Simulation summary

scalar-relativistic LDA run on isolated neutral Ar–Cd diatomic system, lowest electronic state found, relative to the separate atoms (remark: not checked against measurements) finished: interatomic potential at 2.2 Å = 1.564 eV, interatomic potential at 2.4 Å = 0.771 eV, interatomic potential at 2.6 Å = 0.358 eV, interatomic potential at 2.8 Å = 0.143 eV, interatomic potential at 3 Å = 0.034 eV, interatomic potential at 3.25 Å = -0.024 eV
scalar-relativistic MP2 run on isolated neutral N–Ag diatomic system, lowest electronic state found, relative to the separate atoms (remark: not checked against measurements) finished: interatomic potential at 1.6 Å = 1.123 eV, interatomic potential at 1.8 Å = -0.419 eV, interatomic potential at 2 Å = -0.673 eV
scalar-relativistic LDA run on isolated neutral O–Cs diatomic system, lowest electronic state found, relative to the separate atoms (remark: not checked against measurements) finished: interatomic potential at 0.5 Å = 861.2 eV, interatomic potential at 0.6 Å = 490.9 eV, interatomic potential at 0.7 Å = 298.4 eV, interatomic potential at 0.8 Å = 186.4 eV, interatomic potential at 0.9 Å = 114.3 eV, interatomic potential at 1 Å = 68.01 eV
scalar-relativistic LDA run on isolated neutral Pd–Ag diatomic system, lowest electronic state found, relative to the separate atoms (remark: not checked against measurements) finished: interatomic potential at 2.4 Å = -1.875 eV
scalar-relativistic r²SCAN run on isolated neutral He–Zr diatomic system, lowest electronic state found, relative to the separate atoms (remark: not checked against measurements) finished: interatomic potential at 0.07 Å = 9537.2 eV, interatomic potential at 0.1 Å = 5579.9 eV, interatomic potential at 0.125 Å = 3870.4 eV, interatomic potential at 0.15 Å = 2805.6 eV, interatomic potential at 0.2 Å = 1626.7 eV, interatomic potential at 0.25 Å = 1047.3 eV
scalar-relativistic MP2 run on isolated neutral Be–Ga diatomic system, lowest electronic state found, relative to the separate atoms (remark: not checked against measurements) finished: interatomic potential at 0.1 Å = 8754.1 eV, interatomic potential at 0.125 Å = 6090.7 eV, interatomic potential at 0.15 Å = 4421.9 eV, interatomic potential at 0.2 Å = 2516.4 eV, interatomic potential at 0.25 Å = 1547.8 eV, interatomic potential at 0.3 Å = 1018.3 eV
scalar-relativistic LDA run on isolated neutral He–Sc diatomic system, lowest electronic state found, relative to the separate atoms (remark: not checked against measurements) finished: interatomic potential at 1.2 Å = 6.129 eV, interatomic potential at 1.3 Å = 3.879 eV, interatomic potential at 1.4 Å = 2.434 eV, interatomic potential at 1.5 Å = 1.531 eV, interatomic potential at 1.6 Å = 0.981 eV, interatomic potential at 1.8 Å = 0.467 eV
scalar-relativistic MP2 run on isolated neutral Ar–Rh diatomic system, lowest electronic state found, relative to the separate atoms (remark: not checked against measurements) finished: interatomic potential at 1.3 Å = 29.41 eV, interatomic potential at 1.4 Å = 19.06 eV, interatomic potential at 1.5 Å = 12.24 eV, interatomic potential at 1.6 Å = 7.740 eV, interatomic potential at 1.8 Å = 2.816 eV, interatomic potential at 2 Å = 0.870 eV
scalar-relativistic r²SCAN run on an isolated pair of neutral Si and In atoms, lowest electronic state found, relative to the separate atoms (remark: not checked against measurements) finished: interatomic potential at 1.2 Å = 45.62 eV, interatomic potential at 1.3 Å = 30.28 eV, interatomic potential at 1.4 Å = 20.12 eV, interatomic potential at 1.5 Å = 13.17 eV, interatomic potential at 1.6 Å = 8.339 eV, interatomic potential at 1.8 Å = 2.620 eV
scalar-relativistic LDA run on an isolated pair of neutral Cl and Ni atoms, lowest electronic state found, relative to the separate atoms (remark: not checked against measurements) finished: interatomic potential at 0.2 Å = 9008.1 eV, interatomic potential at 0.25 Å = 5623.0 eV, interatomic potential at 0.3 Å = 3653.9 eV, interatomic potential at 0.35 Å = 2443.1 eV, interatomic potential at 0.4 Å = 1693.4 eV, interatomic potential at 0.45 Å = 1217.6 eV
scalar-relativistic r²SCAN run on isolated neutral Ge–Tl diatomic system, lowest electronic state found, relative to the separate atoms (remark: not checked against measurements; lacks spin-orbit coupling, which matters here) finished: interatomic potential at 1.8 Å = 4.760 eV, interatomic potential at 2 Å = 0.934 eV, interatomic potential at 2.2 Å = -1.109 eV, interatomic potential at 2.4 Å = -1.975 eV
scalar-relativistic r²SCAN run on an isolated pair of neutral V and Pd atoms, lowest electronic state found, relative to the separate atoms (remark: not checked against measurements; r2SCAN's free V atom has a configuration that isn't the lowest in CCSD(T)) finished: interatomic potential at 1.5 Å = 7.180 eV, interatomic potential at 1.6 Å = 3.299 eV, interatomic potential at 1.8 Å = -0.632 eV, interatomic potential at 2 Å = -2.146 eV
scalar-relativistic ωB97M-V run on isolated neutral Ge–Sb diatomic system, lowest electronic state found, relative to the separate atoms (remark: not checked against measurements) finished: interatomic potential at 1.3 Å = 46.56 eV, interatomic potential at 1.4 Å = 29.91 eV, interatomic potential at 1.5 Å = 18.81 eV, interatomic potential at 1.6 Å = 11.31 eV, interatomic potential at 1.8 Å = 2.844 eV, interatomic potential at 2 Å = -0.769 eV
scalar-relativistic Hartree-Fock run on isolated neutral Se–Xe diatomic system, lowest electronic state found, relative to the separate atoms (remark: not checked against measurements) finished: interatomic potential at 2.2 Å = 3.327 eV, interatomic potential at 2.4 Å = 2.315 eV, interatomic potential at 2.6 Å = 1.812 eV, interatomic potential at 2.8 Å = 1.062 eV, interatomic potential at 3 Å = 0.619 eV, interatomic potential at 3.25 Å = 0.312 eV
scalar-relativistic PBE0 run on isolated neutral Al–Ta diatomic system, lowest electronic state found, relative to the separate atoms (remark: not checked against measurements; lacks spin-orbit coupling, which matters here) finished: interatomic potential at 0.9 Å = 175.8 eV, interatomic potential at 1 Å = 114.7 eV, interatomic potential at 1.1 Å = 74.04 eV, interatomic potential at 1.2 Å = 48.04 eV, interatomic potential at 1.3 Å = 31.37 eV, interatomic potential at 1.4 Å = 20.57 eV
scalar-relativistic LDA run on isolated neutral Kr–Lu diatomic system, lowest electronic state found, relative to the separate atoms (remark: not checked against measurements) finished: interatomic potential at 0.35 Å = 8737.1 eV, interatomic potential at 0.4 Å = 5945.4 eV, interatomic potential at 0.45 Å = 4185.6 eV, interatomic potential at 0.5 Å = 3012.9 eV, interatomic potential at 0.6 Å = 1584.0 eV, interatomic potential at 0.7 Å = 882.0 eV
scalar-relativistic MP2 run on an isolated pair of neutral Cu and Tc atoms, lowest electronic state found, relative to the separate atoms (remark: not checked against measurements) finished: interatomic potential at 0.3 Å = 7976.0 eV, interatomic potential at 0.35 Å = 5363.9 eV, interatomic potential at 0.4 Å = 3716.1 eV, interatomic potential at 0.45 Å = 2651.5 eV, interatomic potential at 0.5 Å = 1949.9 eV, interatomic potential at 0.6 Å = 1038.8 eV
scalar-relativistic ωB97M-V run on isolated neutral N–Sr diatomic system, lowest electronic state found, relative to the separate atoms (remark: not checked against measurements) finished: interatomic potential at 0.45 Å = 781.4 eV, interatomic potential at 0.5 Å = 581.4 eV, interatomic potential at 0.6 Å = 340.7 eV, interatomic potential at 0.7 Å = 204.7 eV, interatomic potential at 0.8 Å = 121.6 eV, interatomic potential at 0.9 Å = 71.73 eV
scalar-relativistic r²SCAN run on an isolated pair of neutral Ca and Zn atoms, lowest electronic state found, relative to the separate atoms (remark: not checked against measurements) finished: interatomic potential at 0.2 Å = 11107.2 eV, interatomic potential at 0.25 Å = 6781.0 eV, interatomic potential at 0.3 Å = 4363.8 eV, interatomic potential at 0.35 Å = 2959.9 eV, interatomic potential at 0.4 Å = 2104.1 eV, interatomic potential at 0.45 Å = 1542.6 eV
scalar-relativistic MP2 run on isolated neutral Ar–Ru diatomic system, lowest electronic state found, relative to the separate atoms (remark: not checked against measurements; less sure, as one determinant describes the pair poorly) finished: interatomic potential at 2.2 Å = 0.912 eV
scalar-relativistic CCSD(T) run on an isolated pair of neutral Ar and Lu atoms, lowest electronic state found, relative to the separate atoms (remark: not checked against measurements) finished: interatomic potential at 2.8 Å = 0.360 eV
scalar-relativistic LDA run on an isolated pair of neutral Fe and Bi atoms, lowest electronic state found, relative to the separate atoms (remark: not checked against measurements; lacks spin-orbit coupling, which matters here) finished: interatomic potential at 1.6 Å = 11.31 eV, interatomic potential at 1.8 Å = 2.281 eV, interatomic potential at 2 Å = -1.241 eV, interatomic potential at 2.2 Å = -2.542 eV, interatomic potential at 2.4 Å = -2.768 eV
scalar-relativistic LDA run on isolated neutral C–Zr diatomic system, lowest electronic state found, relative to the separate atoms (remark: not checked against measurements) finished: interatomic potential at 1.5 Å = -5.294 eV
scalar-relativistic CCSD(T) run on isolated neutral Be–Ar diatomic system, lowest electronic state found, relative to the separate atoms (remark: not checked against measurements) finished: interatomic potential at 0.3 Å = 810.2 eV, interatomic potential at 0.35 Å = 568.9 eV, interatomic potential at 0.4 Å = 409.9 eV, interatomic potential at 0.45 Å = 303.6 eV, interatomic potential at 0.5 Å = 231.5 eV, interatomic potential at 0.6 Å = 146.1 eV